Computed values

We ran PBEsol on the (010) facet of Cl3Li2Tl in Immm (10.2 Å film) and found that its CBM depth below vacuum is 2.6 eV.

We ran HSE06 on the (001) facet of ferberite (iron tungstate) in P2/c (9.8 Å film) and found that its CBM depth below vacuum is 4.7 eV.